compound  symmetry  functional  real part ε1 of the complex permittivity for 633 nm light  Im(ε) at 633 nm
orthorhombic Dy2Ir3Ge5  Ibam, orthorhombic  r2SCAN  5.3  13
CuPt-ordered In2SbAs  -  r2SCAN+rVV10  15  13
orthorhombic RbNbSe3  Cmc21, orthorhombic  r2SCAN+rVV10  8.7  10
tetragonal LaTaNbGe2  I-4m2, tetragonal  r2SCAN  5.5  24
CaMg4In15  P4/mmm  r2SCAN  -37  16
orthorhombic Ir2CuZn3  Cmmm, orthorhombic  r2SCAN  -1.8  21
La2YCu6  P6/mmm  r2SCAN  -13  7.4
trigonal GeSiTe3  P-31m, trigonal  r2SCAN+rVV10  12  7.7
LaRu2Al10  Cmcm  r2SCAN  11  37
monoclinic Ta10Nb  C2/m, monoclinic  r2SCAN  -4.4  6.6
tetragonal LaPtP  I41md, tetragonal  r2SCAN  6.7  11
orthorhombic Mg4PdGa2  Cmmm, orthorhombic  r2SCAN  -13  19
hexagonal ZrRh3Ge2  P63/mmc, hexagonal  r2SCAN  6.3  15
tetragonal Y5Rh4In  P4/mmm, tetragonal  r2SCAN  -2.4  11
rhombohedral Pd2Se3  R-3c, rhombohedral  r2SCAN  -1.4  21
rhombohedral BiHfTe  R-3m, rhombohedral  r2SCAN+rVV10  -1.9  15
ScHf2Ti3N6  C2/m  r2SCAN  -8.4  3.5
orthorhombic MgAg7Zn2Sb2  Cmmm, orthorhombic  r2SCAN  -10  22
orthorhombic CaMg5Ga2  Immm, orthorhombic  r2SCAN  -12  29
orthorhombic Hf6MnRu5  Immm, orthorhombic  r2SCAN  14  26
orthorhombic TiNi4Zn3  Pmma, orthorhombic  r2SCAN  2.7  24
rhombohedral La3Y3ScSe8  R-3m, rhombohedral  r2SCAN+rVV10  1.1  2.4
tetragonal Ba2AgZn3Sb4  P-4m2, tetragonal  r2SCAN+rVV10  9.2  11
La2IrZn7  P-4m2  r2SCAN  -7.8  15
hexagonal La5Sn3N  P63/mcm, hexagonal  r2SCAN  8.5  15
tetragonal Ta3Mn2Fe  P4/mmm, tetragonal  r2SCAN  17  31
hexagonal ZrPdCuAl  P-6m2, hexagonal  r2SCAN  6.7  18
rhombohedral Sc8C3NSe3  R-3m, rhombohedral  r2SCAN  9.9  7.7
tetragonal Y2RuAu  P4/mmm, tetragonal  r2SCAN  -3.9  13
trigonal Sc2C  P-3m1, trigonal  r2SCAN  4.4  8.4
cubic LaPtSi  P213, cubic  r2SCAN  7.1  27
Pt3Cd  Cmmm  r2SCAN  -12  19